DFT results

| Formula | Space group | System | Functional | Remark | Result |
|---|---|---|---|---|---|
| gas-phase abstraction Pt(CH3)2(cod) + OH → Pt(CH2)(CH3)(cod) + H2O | - | cod: 1,5-cyclooctadiene | PW6B95-D3(BJ)//ωB97X-D3(BJ) | the same calculation in ωB97M-V missed its lab check on transition metals' reaction enthalpies | enthalpy of reaction at 298 K -85.7 kJ mol⁻¹ |
| bcc Mo symmetric tilt Σ9 (221)/[1-10] GB with Al solute | - | one solute atom per 0.89 nm² | DFT (PBEsol) | only its sign in r2SCAN was checked against measurements | change in ideal work of separation per segregant atom, Rice-Wang thermodynamic model, segregant at its most favourable site on either fracture surface (negative if embrittling) -0.65 eV |
| bare TiN(100) | - | reaction RuCp2 → C10H9Ru* + H* (by C-H scission, with the H going to the surface's N; RuCp2 = bis(cyclopentadienyl)ruthenium) at a full inhibitor layer of pyridine (bound by pyridine → C5H4N* + ½ H2; 4.5 per nm²), less one molecule per cell,, 1.78 nm² cell, gas at 10 Pa | transition-state theory on rev-vdW-DF2//r2SCAN+rVV10 | not checked against measurements; a higher saddle may lie on the way; an unconfirmed saddle; other bonds change too; the inhibitors move aside, over an unknown barrier; the product can fall back, so it assumes a further step that takes 1 s; with estimated vibrations | log10 of the net turnover frequency in s⁻¹ at 150 °C, neglecting competing reactions -30.5; log10 of the net turnover frequency in s⁻¹ at 250 °C, neglecting competing reactions -27.0; log10 of the net turnover frequency in s⁻¹ at 350 °C, neglecting competing reactions -24.6 |
| loss of one I atom from adsorbed SiCl₃I to the surface, forming SiCl₃* and I*, on Si-terminated NbSi₂(10-12) | - | - | rev-vdW-DF2 | not checked against measurements | reaction energy relative to isolated adsorbed species, without coadsorbate interactions -1.43 eV |
| a free-standing (100) film of 6 cation layers cut from antipolar orthorhombic (Pbca) HfO2 | - | indexed on a 10.0 × 5.2 × 5.0 Å cell, with 2 H2O taken up on each face per 26 Å² cell | HSE06 on r2SCAN+rVV10 geometries | the same calculation in r2SCAN+rVV10 missed its lab check | surface energy (mean of both faces, relative to the crystal and free H2O at 0 K) 0.0 J/m²; adsorption energy per H₂O relative to the bare film (negative if favorable) -1.631 eV |
| beta-Si₃N₄ | P6₃/m | C_Si-Hᵢ, charge -1 | r2SCAN meta-GGA | such values missed their lab check | average initial-state N 1s core-level shift (CLS, binding-energy scale) from pristine bulk for 2 atoms in the shell 1.5 Å from the defect center, lower in value of the shell's 2 environments 0.00 eV; initial-state N 1s core-level shift (CLS, binding-energy scale) from pristine bulk for one atom in the shell 1.5 Å from the defect center, higher in value of the shell's 2 site classes 0.13 eV; initial-state contribution to the Si 2p XPS binding-energy shift from the pristine crystal, averaged over 2 atoms 2.7 Å from the defect centre -0.46 eV; initial-state shift in N 1s core-electron binding energy (ΔCEBE) from its perfect-crystal value, for a single atom 2.7 Å from the defect center -0.52 eV; initial-state contribution to the Si 2p XPS binding-energy shift from the pristine crystal, averaged over 2 atoms 2.8 Å from the defect centre -0.41 eV; initial-state shift in N 1s core-electron binding energy (ΔCEBE) from its perfect-crystal value, for a single atom 2.9 Å from the defect center -2.98 eV |
| reaction Ir(acac)(CO)2* → Ir(CH3C(O)CC(CH3)O)(CO)2* + H* on Ir(211) | - | acac: acetylacetonate | r2SCAN+rVV10//rev-vdW-DF2 | this method puts whole depositions too far uphill | reaction energy relative to isolated adsorbed species, without coadsorbate interactions -0.48 eV |
| Ta(CH₃NCH₂)(N(CH₃)₂) adsorbed on Al-terminated Al₃Ta(110) | - | - | r2SCAN+rVV10//rev-vdW-DF2 | the same calculation in rev-vdW-DF2 missed its lab check | formation energy referenced to solid Ta and gas-phase CH₄, NH₃ and H₂ 3.07 eV |
| Ru (0001), bare | - | HfCl4 adsorbed on a full inhibitor layer of isopropanol (bound by iPrOH → C3H7O* + ½ H2; 3.8 per nm²), less one molecule per cell,, 1.57 nm² cell | rev-vdW-DF2//r2SCAN+rVV10 | not checked against measurements; the inhibitors move aside, over an unknown barrier | molecular adsorption energy (negative if bound) -2.93 eV |
| α-cristobalite SiO2(101) with 4.9 single silanols per nm² | - | etch step (*O)3Si(OH) + H3PO4(g) → (*O)2Si(OH)(OPO(OH)2) + *OH (H3PO4 breaking the Si-O back bond), 1.63 nm² cell | r2SCAN+rVV10 | - | vacuum-referenced highest occupied eigenvalue of the slab prior to the step -8.31 eV; lowest unoccupied level of the slab relative to the vacuum level before reaction -1.60 eV; μ⊥(TS) − μ⊥(initial surface) per cell, positive toward the vacuum 0.29 e Å |
| glassy InGaZnO₄ | - | O atom (neighbours Ga at 1.88 Å (which has 5 O), Zn at 2.00 Å (5 O), In at 2.10 Å (5 O), In at 2.17 Å (5 O)), defect-free, quenched sample 1, 1 eV broadening, energy scale calibrated to ZnO's measured peak | LAK with a full core hole on r2SCAN geometries | such values missed their lab check; a learned potential made the glass | onset energy of the oxygen K-edge NEXAFS spectrum at the 0.25 Mb level 532.49 eV; centroid energy of the O K-edge absorption spectrum between 528 and 548 eV 538.91 eV; O K-edge XANES peak energy (peak 1 of 3) 533.7 eV; energy of the 2nd of 3 peaks in the O K-edge XANES 537.5 eV; O K-edge absorption peak energy (3rd of 3 peaks) 538.9 eV |
| gas-phase electron-impact dissociative ionization PHF + e⁻ → H⁺ + PF + 2e⁻ | - | - | B2GP-PLYP-D3(BJ)//ωB97X-D3(BJ) | not checked against measurements | thermodynamic threshold (T = 0 K) 16.57 eV |
| bare W(100) | - | one impact of a neutral 8 eV He atom, incident along the normal, on a line that passes 0.70 Å from W at the top and 1.64 Å from W 1.5 Å below the top, slab at 0 K | r2SCAN molecular dynamics | not checked against measurements; one trajectory, not a mean | substrate broken-bond count (final state) 0.00 |
| Ge-O bond breaking by H2O in the water-solvated GeCl₃-OGeH₃ cluster model of GeO₂ | - | 3 further explicit waters, in pure water, associative path | PBE0-D3(BJ)/SMD//B3LYP-D4 | this method missed its lab check; the vibrations don't confirm a saddle | Gibbs free energy change at 25 °C from the separated reactants to transition state 1 (Ge-O bond-forming step) 38.9 kJ mol⁻¹; Gibbs free energy change at 25 °C on going from the separated reactants to transition state 4 (breaking of the Ge-O bond) 42.0 kJ mol⁻¹ |
| bare (111)-oriented platinum surface | - | surface Pt atom (bonded to 9 Pt, and to 2 C of the adsorbate; 0.2 Å above the adsorbate-free surface's top heavy atom; one of 2 alike) beside the adsorbed product of the step RuCp2 → Ru(C5H5)* + C5H5*, coverage 0.94 per nm² | RPBE ΔSCF on r2SCAN+rVV10 geometries | its lab check passed, but had no case like this; the program warned about the relaxation's electronic state; the product may have lower forms | EB(Pt 4f7/2) (EF = 0, calibrated to one experimental line) 71.60 eV; EB(Pt 4f7/2) − EB(substrate Pt 4f7/2) 0.53 eV |
| one Pt adatom on free-standing graphene with a V2(H)4 divacancy, i.e. one H bonded to each of the 4 rim atoms | - | - | rev-vdW-DF2 on r2SCAN+rVV10 geometries | the same calculation in r2SCAN+rVV10 missed its lab check; a lower state that displaces an atom of the sheet isn't counted | maximum binding energy over all sites, relative to the free atom (positive = bound) 2.79 eV; energy at the most stable site relative to an adatom on the pristine sheet -0.93 eV |
| P21/c HfO₂ with 6.25% of the cations replaced by Ce | - | stress-free, one quasi-random Hf30Ce2O64 cell | r2SCAN meta-GGA | not checked against measurements | calculated band-gap energy (counting any defect levels) 2.4 eV |
| methyl-terminated OSG (SiCOH) with Me/Si ≈ 0.33 (Si₃₀C₁₀O₅₅H₃₀ cell) | - | one N2 molecule, at one cell's lowest site, centred 2.51 Å from the nearest atom of the undisturbed glass, closest contact N to H 2.62 Å | PBE0-D3(BJ) on r2SCAN+rVV10 geometries | not checked against measurements; the glass is a bond-switching model; a structure isn't fully relaxed | E(host + dissolved gas) − E(host) − E(free gas) -0.23 eV |
| Cu (111), bare | - | reaction C3H7Cl2Si* + H2 → C3H8Cl2Si + H* at a full inhibitor layer of trichloro(propyl)silane (bound by Si(nPr)Cl3 → SiC3H7Cl2* + Cl*; 2.0 per nm²), 1.48 nm² cell | optB88-vdW//r2SCAN+rVV10 | r2SCAN+rVV10 missed its lab check on layers' densities and losses | apparent barrier (transition state vs. separated reactants) 0.77 eV; largest on-path barrier, referenced to a local minimum along the path 0.43 eV; energy of the adsorbed products relative to the separated reactants 0.02 eV; ΔEr for non-interacting reactants going to non-interacting products 1.02 eV; product desorption energy 1.00 eV |
| fifth intermediate in the aqueous cleavage of the Si-N bond of Si(NH2)2(OH)-NHSiH3 (a cluster model of silicon nitride) by HF2⁻ with NH4⁺ | - | 3 further explicit waters, etchant at 1 mol/L, its parts already together, associative path; at this point: adduct | B3LYP-D4/C-PCM | - | Si(central)–N(leaving) bond length 1.996 angstrom |
| CoAl | Pm-3m | free-standing 0.8 nm thick (110) film, 4 atomic layers, with 8.9 N atoms/nm² adsorbed in an ordered layer on the top face | DFT (PBEsol) | the adsorbed layer is unstable against desorbing as molecules | electronic density of states D(EF) per atom of the conducting material 0.762 states/(eV atom) |
| AlH₂F(a) → AlHF(a) + H(a) on the Rh(111) facet | - | - | optB88-vdW//rev-vdW-DF2 | the same calculation in rev-vdW-DF2 missed its lab check; a bond is so stretched that an adsorbate may be little more than its pieces | Ea from the adsorbed reactant 0.04 eV |
| 4H-SiC | P63mc | Pb on C's site, 4H polytype, hexagonal (h) C site, neutral, 1e20 defects/cm³ | HSE06 (partly with r2SCAN force constants) + T-matrix and Boltzmann transport | the same calculation in r2SCAN missed its lab check; from a small supercell, whose images affect the defect strongly | mean defect scattering rate of 2 THz phonons 11 ns⁻¹; mean defect scattering rate of 3 THz phonons 1100 ns⁻¹; mean defect scattering rate of 4 THz phonons 120 ns⁻¹; mean defect scattering rate of 6 THz phonons 49 ns⁻¹; mean defect scattering rate of 8 THz phonons 120 ns⁻¹; mean defect scattering rate of 12 THz phonons 120 ns⁻¹ |
| Si(100)-(2×1), with one NH2 and one H on each dimer, and every NH2 on the same side of the row | - | etch step (*Si)2(*SiH)Si(NH2) + HF(g) + H2O(g) → (*Si)2(*SiH)SiF + H2O(g) + NH3(g) (HF replacing NH2, with H2O as the proton's relay), 1.18 nm² cell | transition-state theory on HSE06-D3(BJ)//r2SCAN+rVV10 with a CCSD(T) cluster correction | r2SCAN+rVV10 missed its lab check on barriers | log base 10 of the per-second reaction rate constant of the adsorbed species at 25 °C 1.6; log base 10 of the per-second reaction rate constant of the adsorbed species at 250 °C 6.3; log base 10 of the per-second reaction rate constant of the adsorbed species at 600 °C 8.8 |